Calculated properties

| crystal | case | method | average S-Mo bond length to the surface [Å] | average C-Mo bond length to the surface [Å] | mean net Bader charge of the largest adsorbed fragment per molecule [e] | change in cell dipole moment relative to the uninhibited surface, positive with the positive end outward [e Å] |
|---|---|---|---|---|---|---|
| Mo (110), bare | full inhibitor layer of benzenethiol (bound by PhSH → C6H5S* + ½ H2), 1.54 nm² supercell, coverage of 2.0 molecules/nm² | r²SCAN+rVV10 | 2.56 | 2.45 | -1.63 | 0.86 |